Calculated properties

compound	space group	case	functional	result
Nb₃Si₂	P4/mbm, No. 127	Cd at the Si position (CdSi), 1 out of 12	vdW-DF3-opt1	density of states within about 0.4 eV of the Fermi energy 0.559 states/eV per atom
Ca₂AuGa	Fm-3m, No. 225	(110)-oriented surface, 10.2 Å thick film	HSE06	calculated energy gap 0.00 eV
Cu3NbS2Te2	Cmm2	Cl substituting for Te, 1 in 8	r²SCAN	ΔE_sub 0.21 eV
InAlGa₄PAs₅	Cm, No. 8	-	WC	calculated energy gap 0.46 eV